First-principles data

Calculations on Fe9Pt2Pd (space group P4/mmm, #123) (biaxially strained by +1.5% in the (100) plane) with DFT-PBE yield a density of states within about 0.4 eV of the Fermi energy of 1.069 states/eV per atom, a spin polarization near E_F of -57.17 %, a highest spin magnetic moment among all atomic sites of 2.781 μ_B, a strain-induced change in total energy of 0.122 meV atom⁻¹ and a mean in-plane normal stress in the tension-positive convention of 0.070 GPa.
Calculations on SnGe (space group R-3m) with r2SCAN+rVV10 yield a density of states within about 0.2 eV of the Fermi energy of 0.163 states/eV per atom and a mean Fermi speed of 5.158 10⁵ m/s.
With DFT-PBEsol, we obtain for Cu3In2AlO6 (space group C2/m, #12) (uniaxial [100] strain of +2%, laterally clamped) a strain-induced change in total energy of 5.461 meV atom⁻¹ and a uniaxial normal stress (compression negative) of 7.311 GPa.
With PET-OMat-S (machine-learned potential), we obtain for Mg3S2Se (space group P3m1) (at 3 GPa) a bulk modulus of 63 GPa.